GaAg2Ca4 (No. 166) was studied in PBEsol, where its atomic volume equals 27.1 Å3/atom.
A Te substitutional on I (TeI) in AlSeI (No. 12) (1/12 substitution) was studied in HISS (remark: doubtful), where its calculated widest DOS gap near the Fermi level EF equals 1.785 eV.
Within N12, the (100) surface plane of SnPt2Ca2 (No. 71) (film 8.9 angstroms in thickness) is found to have a calculated energy band gap of 0.00 eV.
The (001) surface of LuPO4 (I41/a) (8.2 Å film) was studied in SevenNet-0+D3(BJ) (machine-learned potential), where its surface energy σ equals 1.01 J m⁻².